Relaxed structures from a DFT study of these cases:
- an O vacancy with added H near the interface of monoclinic HfO2(001) on amorphous SiO2
- an O vacancy near the interface of monoclinic HfO2(001) on amorphous SiO2

They can include metastable forms and reference structures, such as a clean host or a free molecule. Learned potentials proposed many of the starting structures, and made any amorphous part.

A periodic cell (HHf50O177Si39, charge +3), relaxed in r2SCAN:
267
Lattice="11.4649 0 0 0.1224 11.5557 0 0 0 26.6217" pbc="T T T"
O 0.53 4.08 0.033
O 10.469 1.844 0.086
O 2.886 8.644 0.072
O 7.943 8.854 0.122
O 3.429 11.318 0.089
O 1.19 6.733 0.212
O 6.108 4.162 0.293
O 2.768 2.292 0.507
O 9.642 5.288 0.548
O 0.589 9.303 0.494
O 7.436 0.269 0.599
Hf 5.669 11.402 0.635
O 5.495 7.022 0.707
Hf 3.584 6.787 0.875
Hf 9.998 9.014 0.954
Hf 0.764 2.235 1.188
Hf 7.728 4.502 1.208
Hf 9.111 0.786 1.367
Hf 4.686 3.192 1.35
Hf 2.389 10.093 1.522
Hf 0.127 5.584 1.555
Hf 6.826 8.005 1.665
O 1.17 0.308 1.774
O 8.276 2.693 1.801
O 3.595 4.928 1.76
O 5.853 9.745 1.905
O 10.631 7.359 2.019
O 5.452 1.464 2.363
O 10.112 10.696 2.404
O 0.899 3.771 2.53
O 7.739 6.168 2.465
O 3.268 8.35 2.56
O 10.796 1.751 2.729
O 8.606 8.666 2.75
O 6.277 4.042 2.813
O 3.827 10.963 2.783
O 1.623 6.264 2.866
O 3.51 2.851 3.216
O 10.311 5.11 3.236
O 8.102 0.543 3.268
O 1.22 9.727 3.266
O 5.846 7.565 3.471
Hf 7.114 2.29 3.634
Hf 0.314 11.548 3.62
Hf 2.611 4.623 3.671
Hf 9.491 6.958 3.695
Hf 4.811 9.342 3.72
Hf 3.953 1.055 3.994
Hf 10.851 3.351 4.112
Hf 6.307 5.697 4.144
Hf 1.75 7.933 4.102
Hf 8.649 10.307 4.078
O 1.916 0.782 4.414
O 8.841 3.023 4.499
O 4.31 5.379 4.511
O 6.643 9.975 4.507
O 11.209 7.547 4.596
O 5.842 1.301 5.034
O 1.285 3.63 5.101
O 8.199 5.915 5.131
O 10.523 10.531 5.055
O 3.62 8.243 5.165
O 11.12 1.448 5.338
O 4.352 10.718 5.349
O 6.575 3.777 5.369
O 8.935 8.371 5.437
O 2.047 6.073 5.452
O 3.569 2.067 5.893
O 1.34 8.982 5.927
O 8.259 11.325 5.924
O 10.485 4.381 5.959
O 5.95 6.655 6.057
Hf 1.57 1.734 6.248
Hf 8.478 4.042 6.278
Hf 10.846 8.614 6.34
Hf 6.266 10.968 6.271
Hf 3.92 6.369 6.358
Hf 9.898 0.386 6.677
Hf 5.291 2.752 6.664
Hf 3.081 9.665 6.714
Hf 0.76 5.052 6.76
Hf 7.693 7.345 6.796
O 8.965 2.21 7.141
O 2.112 11.45 7.06
O 4.398 4.569 7.191
O 6.795 9.175 7.241
O 11.288 6.846 7.279
O 6.183 1.07 7.664
O 1.643 3.366 7.727
O 10.839 10.27 7.668
O 8.56 5.638 7.786
O 3.991 7.977 7.787
O 7.004 3.61 7.945
O 4.765 10.527 7.918
O 0.07 1.288 7.952
O 2.43 5.93 8.082
O 9.324 8.156 8.161
O 4.242 2.447 8.52
O 1.972 9.297 8.518
O 8.728 0.002 8.566
O 11.107 4.682 8.638
O 6.606 6.995 8.73
Hf 7.9 1.844 8.833
Hf 5.617 8.81 8.917
Hf 1.033 11.104 8.865
Hf 3.325 4.22 8.967
Hf 10.246 6.476 9.069
Hf 4.619 0.619 9.236
Hf 0.178 2.87 9.347
Hf 7.088 5.123 9.308
Hf 2.46 7.575 9.431
Hf 9.318 9.797 9.414
O 2.665 0.25 9.675
O 9.629 2.402 9.867
O 5.138 4.874 9.974
O 0.494 7.128 9.96
O 7.344 9.276 10.071
O 11.177 10.108 10.224
O 6.554 0.796 10.251
O 2.014 3.167 10.313
O 4.385 7.738 10.423
O 0.426 0.969 10.546
O 7.326 3.254 10.477
O 8.838 5.379 10.511
O 5.065 10.261 10.471
O 2.833 5.59 10.668
O 4.32 1.644 11.05
H 6.686 7.3 10.962
O 9.672 7.852 10.954
O 2.08 8.885 11.133
O 8.901 10.871 11.247
O 11.241 3.886 11.259
Hf 2.296 1.193 11.531
Hf 9.244 3.527 11.549
Hf 6.924 10.74 11.457
O 6.665 6.595 11.636
Hf 4.581 5.936 11.681
Hf 6.086 2.306 11.784
Hf 0.163 8.255 11.78
Hf 3.82 9.466 11.914
Hf 10.73 11.513 11.862
Hf 1.562 4.546 12.04
Hf 8.749 6.729 12.422
O 3.142 11.188 12.401
O 4.995 3.87 12.579
O 1.476 6.845 12.572
O 10.975 9.819 12.746
O 7.17 0.793 12.834
O 9.615 1.674 12.786
O 2.553 2.862 12.832
O 7.635 3.169 13.008
O 3.97 7.721 13.033
O 0.733 0.625 13.079
O 9.447 4.926 13.122
O 5.615 10.43 13.058
O 3.276 5.4 13.3
O 10.613 6.998 13.344
O 4.777 1.54 13.608
Si 3.98 3.027 13.604
Si 2.688 6.884 13.648
Si 8.226 1.788 13.655
O 0.566 4.665 13.721
Si 10.72 5.481 14.063
O 8.069 7.296 14.165
O 1.619 9.801 14.235
Si 5.226 11.539 14.233
Si 0.919 11.306 14.443
O 10.877 11.131 15.049
O 3.794 3.443 15.096
O 2.236 7.395 15.104
O 4.044 10.861 15.056
O 6.221 0.225 15.347
O 8.183 1.752 15.262
O 8.961 9.314 15.543
O 1.703 0.452 15.594
O 10.435 5.25 15.614
Si 1.587 8.822 15.56
Si 8.263 7.845 15.698
O 11.497 8.728 15.954
Si 10.377 9.917 16.028
Si 6.882 1.393 16.248
O 6.804 7.898 16.349
Si 3.009 11.109 16.276
O 5.947 2.719 16.393
Si 4.559 3.574 16.515
O 4.75 5.16 16.711
O 2.439 9.631 16.682
O 9.125 6.995 16.793
Si 10.285 5.907 17.102
O 3.539 0.358 17.491
O 0.207 6.613 17.53
O 10.281 10.491 17.506
O 3.514 2.997 17.581
O 4.616 7.707 17.602
O 7.195 0.792 17.702
Si 6.12 8.319 17.752
O 6.345 9.907 17.835
Si 4.236 6.151 17.902
O 2.658 6.015 18.118
O 9.988 4.82 18.288
Si 3.105 1.661 18.386
O 1.528 1.571 18.678
Si 7.033 11.079 18.721
Si 1.247 6.434 18.764
O 6.715 7.674 19.127
Si 10.077 10.645 19.1
O 5.058 5.639 19.191
O 8.473 10.692 19.362
O 10.713 0.429 19.56
O 1.401 7.808 19.575
O 3.996 1.696 19.707
Si 10.748 4.451 19.721
O 0.668 5.288 19.738
Si 0.419 1.492 19.872
O 11.122 2.904 19.914
O 10.775 9.402 19.869
O 5.94 11.345 19.872
Si 6.202 6.42 20.023
O 7.451 5.463 20.331
Si 0.759 8.973 20.471
O 1.821 10.206 20.458
Si 4.842 0.764 20.712
O 9.848 4.851 21.002
O 1.223 1.075 21.24
O 5.489 6.808 21.438
O 5.888 1.691 21.506
O 3.7 0.003 21.608
Si 8.363 5.006 21.588
Si 2.209 11.287 21.618
O 5.246 4.177 21.946
O 0.567 8.508 22.018
O 7.773 3.586 22.164
Si 6.271 2.99 22.36
Si 5.043 5.684 22.517
O 8.312 6.17 22.742
O 1.703 10.635 23.042
O 3.544 5.8 23.05
Si 0.75 9.337 23.393
O 5.98 5.812 23.838
O 6.052 2.476 23.895
Si 7.374 6.57 24.014
O 10.775 9.786 23.966
O 10.117 0.687 24.316
O 1.685 4.71 24.336
O 7.11 8.136 24.281
O 11.236 2.977 24.392
Si 3.21 5.166 24.507
O 8.27 10.399 24.5
O 3.515 1.412 24.572
O 1.338 8.387 24.573
O 10.675 5.484 24.756
Si 9.802 10.753 24.79
Si 4.791 2.421 24.874
O 4.103 3.872 24.929
Si 0.319 4.356 25.037
Si 11.074 1.608 25.181
Si 7.271 9.395 25.288
O 8.101 5.992 25.364
O 1.106 1.073 25.684
O 3.459 6.22 25.659
O 5.93 10.171 25.719
Si 9.659 6.19 25.783
Si 2.745 1.086 25.959
O 10.123 7.699 26.021
Si 1.385 8.208 26.166
O 5.194 1.818 26.357
O 9.965 10.767 26.421

A periodic cell (HHf50O177Si39, charge +3), relaxed in r2SCAN:
267
Lattice="11.4649 0 0 0.1224 11.5557 0 0 0 26.6217" pbc="T T T"
O 0.524 4.091 0.042
O 10.465 1.852 0.097
O 2.876 8.655 0.085
O 7.932 8.855 0.119
O 3.427 11.332 0.101
O 1.178 6.746 0.212
O 6.115 4.172 0.316
O 2.768 2.304 0.523
O 9.627 5.303 0.539
O 0.581 9.316 0.507
O 7.433 0.276 0.611
Hf 5.667 11.408 0.639
O 5.472 7.028 0.732
Hf 3.56 6.792 0.89
Hf 9.988 9.023 0.957
Hf 0.76 2.246 1.198
Hf 7.735 4.507 1.232
Hf 9.107 0.794 1.379
Hf 4.689 3.2 1.369
Hf 2.385 10.105 1.535
Hf 0.117 5.595 1.558
Hf 6.814 8.015 1.668
O 1.165 0.32 1.785
O 8.278 2.698 1.823
O 3.586 4.926 1.764
O 5.843 9.756 1.913
O 10.618 7.366 2.021
O 5.448 1.469 2.384
O 10.108 10.706 2.414
O 0.889 3.785 2.538
O 7.732 6.18 2.476
O 3.264 8.364 2.574
O 10.79 1.761 2.739
O 8.597 8.681 2.749
O 6.278 4.045 2.837
O 3.82 10.974 2.803
O 1.623 6.281 2.853
O 3.511 2.862 3.241
O 10.296 5.117 3.237
O 8.099 0.552 3.281
O 1.213 9.739 3.277
O 5.852 7.585 3.486
Hf 0.181 0.001 3.628
Hf 7.109 2.292 3.657
Hf 2.601 4.635 3.673
Hf 9.48 6.971 3.698
Hf 4.809 9.356 3.735
Hf 3.954 1.063 4.015
Hf 10.833 3.359 4.121
Hf 1.746 7.944 4.109
Hf 8.641 10.314 4.089
Hf 6.3 5.71 4.154
O 1.911 0.791 4.423
O 8.825 3.03 4.528
O 4.303 5.405 4.499
O 6.635 9.998 4.519
O 11.203 7.561 4.594
O 5.839 1.317 5.062
O 1.27 3.637 5.103
O 8.196 5.926 5.147
O 10.516 10.54 5.067
O 3.618 8.254 5.178
O 11.108 1.456 5.346
O 6.564 3.796 5.406
O 2.039 6.081 5.433
O 8.925 8.386 5.425
O 4.35 10.726 5.372
O 3.566 2.061 5.93
O 1.341 8.986 5.941
O 8.253 11.335 5.942
O 10.465 4.396 5.963
O 5.941 6.655 6.061
Hf 1.56 1.726 6.248
Hf 8.459 4.057 6.311
Hf 10.837 8.636 6.336
Hf 6.26 10.976 6.295
Hf 3.913 6.384 6.352
Hf 9.885 0.402 6.697
Hf 5.285 2.775 6.696
Hf 0.737 5.073 6.736
Hf 3.085 9.665 6.738
Hf 7.689 7.356 6.793
O 2.108 11.449 7.068
O 8.957 2.231 7.169
O 4.329 4.565 7.164
O 6.782 9.171 7.236
O 11.29 6.859 7.26
O 6.178 1.088 7.701
O 1.625 3.37 7.713
O 10.844 10.287 7.676
O 8.586 5.666 7.813
O 3.997 7.971 7.808
O 4.776 10.53 7.948
O 0.068 1.295 7.961
O 7.015 3.659 8.012
O 2.386 5.961 8.059
O 9.338 8.178 8.132
O 1.987 9.301 8.543
O 8.737 0.03 8.58
O 4.265 2.49 8.576
O 11.136 4.691 8.64
O 6.599 6.988 8.703
Hf 7.886 1.871 8.863
Hf 3.167 4.213 8.893
Hf 1.041 11.106 8.874
Hf 5.641 8.798 8.951
Hf 10.284 6.501 9.064
Hf 4.638 0.627 9.267
Hf 0.13 2.865 9.368
Hf 7.211 5.232 9.397
Hf 9.338 9.808 9.403
Hf 2.488 7.574 9.46
O 2.681 0.267 9.676
O 9.607 2.402 9.898
O 5.138 4.754 9.88
H 5.302 3.805 10
O 0.527 7.109 9.975
O 7.369 9.325 10.021
O 11.198 10.094 10.227
O 6.583 0.782 10.309
O 1.987 3.154 10.303
O 4.423 7.706 10.438
O 0.432 0.955 10.547
O 7.292 3.272 10.546
O 8.989 5.344 10.472
O 5.075 10.25 10.499
O 2.912 5.552 10.641
O 9.654 7.855 10.897
O 4.35 1.658 11.069
O 2.103 8.867 11.155
O 11.25 3.833 11.29
O 8.929 10.852 11.26
Hf 2.305 1.2 11.531
Hf 6.959 10.699 11.477
Hf 9.254 3.508 11.609
O 6.718 6.186 11.55
Hf 4.69 5.98 11.736
Hf 0.139 8.22 11.788
Hf 6.137 2.224 11.888
Hf 3.83 9.47 11.936
Hf 10.756 11.489 11.87
Hf 1.589 4.555 12.033
Hf 8.611 6.71 12.318
O 3.168 11.202 12.401
O 5.026 3.838 12.563
O 1.512 6.828 12.566
O 9.658 1.641 12.821
O 2.569 2.866 12.829
O 11.01 9.802 12.757
O 7.231 0.71 12.906
O 4.025 7.691 13.033
O 0.762 0.627 13.077
O 7.669 3.095 13.083
O 9.387 4.947 13.112
O 5.627 10.413 13.079
O 3.32 5.386 13.315
O 10.585 6.999 13.259
O 4.806 1.526 13.623
Si 4 3.028 13.594
Si 2.72 6.866 13.646
Si 8.283 1.719 13.716
O 0.536 4.684 13.676
Si 10.688 5.512 14.007
O 8.023 7.343 14.082
O 1.656 9.816 14.232
Si 5.246 11.519 14.26
Si 0.947 11.316 14.445
O 10.904 11.139 15.049
O 3.821 3.423 15.093
O 2.268 7.406 15.091
O 4.057 10.842 15.073
O 8.231 1.693 15.323
O 6.223 0.221 15.386
Si 1.601 8.825 15.546
O 8.969 9.324 15.467
O 1.727 0.462 15.597
O 10.44 5.284 15.568
Si 8.24 7.869 15.624
O 11.503 8.719 15.904
Si 10.38 9.905 15.992
Si 6.899 1.384 16.283
O 6.79 7.946 16.297
Si 3.017 11.104 16.287
O 5.984 2.728 16.397
Si 4.586 3.57 16.51
O 4.753 5.161 16.697
O 9.092 7.006 16.721
O 2.426 9.633 16.689
Si 10.261 5.93 17.055
O 3.548 0.349 17.504
O 0.165 6.651 17.521
O 10.249 10.431 17.486
O 3.545 2.991 17.579
O 4.611 7.708 17.567
O 7.179 0.794 17.747
Si 6.116 8.318 17.721
Si 4.212 6.158 17.873
O 6.336 9.904 17.852
O 2.628 6.036 18.061
O 9.963 4.832 18.234
Si 3.118 1.663 18.385
O 1.537 1.59 18.66
Si 1.223 6.44 18.736
Si 7.024 11.066 18.748
O 6.709 7.641 19.083
Si 10.072 10.624 19.079
O 5.005 5.647 19.182
O 8.473 10.678 19.371
O 10.721 0.416 19.494
O 1.391 7.791 19.582
O 4.001 1.694 19.711
Si 10.721 4.447 19.666
O 0.65 5.271 19.686
Si 0.406 1.493 19.832
O 11.087 2.896 19.86
O 10.774 9.396 19.866
O 5.935 11.328 19.905
Si 6.174 6.408 19.997
O 7.412 5.436 20.303
Si 0.755 8.965 20.473
O 1.818 10.197 20.456
Si 4.834 0.761 20.726
O 9.822 4.851 20.949
O 1.196 1.074 21.209
O 5.476 6.808 21.418
O 5.876 1.691 21.522
O 3.677 0.014 21.614
Si 8.345 5.005 21.555
Si 2.187 11.295 21.608
O 5.236 4.18 21.953
O 0.56 8.511 22.023
O 7.766 3.591 22.157
Si 6.264 2.995 22.367
Si 5.038 5.693 22.511
O 8.303 6.184 22.696
O 1.674 10.655 23.035
O 3.543 5.812 23.059
Si 0.734 9.35 23.394
O 5.984 5.834 23.822
O 6.055 2.487 23.906
Si 7.382 6.59 23.981
O 10.756 9.79 23.965
O 10.12 0.696 24.323
O 1.697 4.698 24.347
O 7.117 8.155 24.26
O 11.226 2.99 24.404
Si 3.216 5.177 24.517
O 8.26 10.422 24.509
O 3.517 1.431 24.588
O 1.331 8.414 24.58
O 10.692 5.506 24.759
Si 9.794 10.764 24.796
Si 4.796 2.436 24.888
O 4.12 3.892 24.945
Si 0.322 4.366 25.044
Si 11.071 1.62 25.192
O 8.114 6.011 25.323
Si 7.265 9.404 25.284
O 1.106 1.092 25.696
O 3.451 6.235 25.669
O 5.924 10.176 25.723
Si 9.659 6.206 25.773
Si 2.745 1.103 25.973
O 10.122 7.714 26.023
Si 1.375 8.225 26.173
O 5.197 1.831 26.372
O 9.957 10.776 26.427

A periodic cell (HHf50O177Si39, charge +3), relaxed in r2SCAN:
267
Lattice="11.4649 0 0 0.1224 11.5557 0 0 0 26.6217" pbc="T T T"
O 0.527 4.093 0.038
O 10.47 1.855 0.094
O 2.881 8.657 0.08
O 7.934 8.855 0.117
O 3.431 11.335 0.096
O 1.183 6.747 0.206
O 6.119 4.172 0.316
O 2.77 2.307 0.515
O 9.632 5.307 0.538
O 0.587 9.319 0.502
O 7.438 0.279 0.61
Hf 5.672 11.411 0.637
O 5.479 7.027 0.735
Hf 3.566 6.793 0.887
Hf 9.992 9.029 0.95
Hf 0.765 2.249 1.195
Hf 7.738 4.512 1.231
Hf 9.113 0.8 1.375
Hf 4.689 3.199 1.361
Hf 0.122 5.595 1.549
Hf 2.392 10.11 1.528
Hf 6.82 8.016 1.669
O 1.171 0.326 1.781
O 8.284 2.706 1.822
O 3.59 4.928 1.76
O 5.849 9.756 1.91
O 10.627 7.369 2.012
O 5.454 1.476 2.378
O 10.114 10.712 2.408
O 0.893 3.789 2.535
O 7.738 6.183 2.48
O 3.272 8.368 2.566
O 10.796 1.767 2.74
O 8.606 8.684 2.741
O 6.283 4.053 2.842
O 1.632 6.284 2.842
O 3.828 10.977 2.798
O 3.507 2.861 3.224
O 10.304 5.121 3.234
O 8.107 0.562 3.278
O 1.22 9.745 3.27
O 5.859 7.583 3.494
Hf 0.195 0.012 3.628
Hf 7.119 2.302 3.658
Hf 2.597 4.629 3.663
Hf 9.491 6.972 3.681
Hf 4.816 9.359 3.73
Hf 3.959 1.071 4.009
Hf 10.834 3.364 4.129
Hf 1.746 7.949 4.089
Hf 8.656 10.324 4.077
Hf 6.305 5.708 4.165
O 1.921 0.795 4.423
O 8.828 3.045 4.533
O 4.302 5.396 4.501
O 6.649 9.997 4.51
O 11.207 7.571 4.581
O 5.848 1.323 5.054
O 1.271 3.639 5.106
O 8.205 5.943 5.149
O 10.529 10.545 5.059
O 3.615 8.251 5.164
O 11.119 1.462 5.347
O 6.578 3.81 5.417
O 2.02 6.078 5.423
O 8.938 8.399 5.412
O 4.362 10.724 5.367
O 3.574 2.085 5.907
O 1.347 8.981 5.931
O 8.265 11.333 5.931
O 10.466 4.4 5.975
O 5.941 6.662 6.088
Hf 1.572 1.742 6.26
Hf 8.466 4.059 6.335
Hf 3.871 6.382 6.322
Hf 10.858 8.627 6.333
Hf 6.277 10.979 6.285
Hf 9.904 0.394 6.691
Hf 5.292 2.773 6.697
Hf 7.729 7.38 6.747
Hf 3.083 9.668 6.725
Hf 0.75 5.055 6.766
O 2.114 11.449 7.058
O 8.967 2.22 7.157
O 4.4 4.607 7.191
O 6.772 9.171 7.248
O 11.272 6.853 7.264
O 6.185 1.078 7.685
O 1.641 3.371 7.724
O 10.848 10.266 7.668
O 8.503 5.686 7.847
O 4.021 7.963 7.793
O 4.757 10.549 7.944
O 0.078 1.285 7.957
O 7.022 3.617 8.027
O 2.41 5.95 8.054
O 9.293 8.163 8.131
H 5.699 6.568 8.164
O 4.239 2.472 8.527
O 2 9.299 8.529
O 8.739 0.004 8.565
O 11.115 4.683 8.638
O 6.443 6.939 8.668
Hf 7.916 1.843 8.863
Hf 1.047 11.103 8.875
Hf 3.313 4.247 8.971
Hf 5.581 8.918 8.969
Hf 10.247 6.479 9.07
Hf 4.626 0.663 9.263
Hf 0.185 2.871 9.362
Hf 9.329 9.791 9.406
Hf 7.146 5.08 9.501
Hf 2.47 7.564 9.462
O 2.676 0.267 9.674
O 9.643 2.384 9.886
O 5.132 4.86 9.926
O 0.499 7.12 9.96
O 7.335 9.304 10.013
O 11.185 10.104 10.215
O 6.577 0.799 10.283
O 2.034 3.174 10.31
O 4.409 7.778 10.423
O 0.441 0.958 10.547
O 7.362 3.245 10.545
O 8.984 5.316 10.489
O 5.06 10.303 10.499
O 2.865 5.612 10.642
O 9.638 7.845 10.892
O 4.337 1.653 11.065
O 2.077 8.874 11.146
O 8.913 10.845 11.246
O 11.28 3.828 11.282
Hf 2.302 1.201 11.54
O 6.744 6.193 11.543
Hf 6.941 10.722 11.471
Hf 9.3 3.486 11.612
Hf 4.714 5.942 11.666
Hf 6.111 2.274 11.845
Hf 0.133 8.213 11.789
Hf 3.811 9.461 11.931
Hf 10.748 11.489 11.859
Hf 1.61 4.564 12.04
Hf 8.62 6.69 12.332
O 3.156 11.199 12.405
O 5.021 3.842 12.588
O 1.503 6.84 12.573
O 10.99 9.801 12.743
O 9.64 1.631 12.816
O 2.566 2.86 12.841
O 7.2 0.739 12.871
O 4.017 7.718 13.028
O 0.744 0.617 13.075
O 7.661 3.113 13.064
O 9.41 4.929 13.118
O 5.624 10.415 13.068
O 3.32 5.391 13.284
O 10.585 6.995 13.264
O 4.796 1.526 13.62
Si 3.995 3.023 13.608
Si 2.734 6.873 13.63
Si 8.254 1.733 13.696
O 0.548 4.681 13.679
Si 10.702 5.508 14.014
O 8.026 7.312 14.095
O 1.644 9.8 14.222
Si 5.236 11.52 14.247
Si 0.936 11.3 14.44
O 10.896 11.119 15.048
O 3.808 3.428 15.103
O 2.276 7.393 15.086
O 4.051 10.838 15.063
O 8.213 1.696 15.303
O 6.219 0.213 15.372
Si 1.602 8.808 15.537
O 8.967 9.301 15.476
O 1.718 0.45 15.588
O 10.455 5.283 15.575
Si 8.237 7.847 15.634
O 11.504 8.698 15.9
Si 10.381 9.884 15.993
Si 6.89 1.376 16.271
O 6.785 7.932 16.301
Si 3.011 11.096 16.277
O 5.971 2.715 16.398
Si 4.579 3.566 16.517
O 4.758 5.154 16.711
O 9.084 6.985 16.735
O 2.424 9.623 16.679
Si 10.263 5.92 17.064
O 3.541 0.343 17.494
O 0.159 6.65 17.537
O 10.26 10.416 17.486
O 3.536 2.987 17.584
O 4.605 7.704 17.572
O 7.182 0.783 17.732
Si 6.111 8.313 17.721
O 6.33 9.9 17.846
Si 4.21 6.153 17.88
O 2.625 6.026 18.063
O 9.968 4.815 18.237
Si 3.111 1.653 18.38
O 1.53 1.578 18.658
Si 1.223 6.43 18.743
Si 7.026 11.06 18.738
O 6.706 7.643 19.085
Si 10.074 10.611 19.077
O 5 5.65 19.194
O 8.473 10.666 19.361
O 10.718 0.403 19.5
O 1.397 7.778 19.594
O 3.995 1.68 19.706
Si 10.724 4.435 19.67
O 0.655 5.257 19.691
Si 0.404 1.481 19.834
O 11.085 2.883 19.868
O 10.774 9.383 19.866
O 5.942 11.327 19.899
Si 6.175 6.411 20
O 7.414 5.439 20.303
Si 0.756 8.956 20.474
O 1.819 10.188 20.455
Si 4.835 0.754 20.72
O 9.825 4.846 20.95
O 1.199 1.065 21.209
O 5.485 6.812 21.425
O 5.872 1.69 21.516
O 3.683 0.004 21.611
Si 8.347 5.003 21.553
Si 2.192 11.287 21.605
O 5.237 4.181 21.951
O 0.558 8.507 22.025
O 7.765 3.588 22.152
Si 6.264 2.993 22.359
Si 5.042 5.693 22.511
O 8.304 6.179 22.698
O 1.681 10.65 23.034
O 3.546 5.813 23.058
Si 0.737 9.348 23.392
O 5.985 5.83 23.825
O 6.056 2.486 23.9
Si 7.383 6.587 23.98
O 10.761 9.793 23.965
O 10.119 0.699 24.321
O 1.7 4.703 24.346
O 7.118 8.153 24.259
O 11.231 2.991 24.399
Si 3.22 5.178 24.515
O 8.262 10.421 24.506
O 3.518 1.431 24.581
O 1.333 8.411 24.578
O 10.693 5.506 24.757
Si 9.796 10.767 24.791
Si 4.798 2.435 24.881
O 4.121 3.89 24.944
Si 0.325 4.368 25.04
Si 11.074 1.622 25.187
O 8.115 6.011 25.325
Si 7.267 9.403 25.282
O 1.108 1.091 25.691
O 3.459 6.235 25.667
O 5.928 10.178 25.722
Si 9.661 6.208 25.771
Si 2.747 1.104 25.966
O 10.124 7.716 26.019
Si 1.381 8.226 26.169
O 5.2 1.831 26.365
O 9.96 10.78 26.423
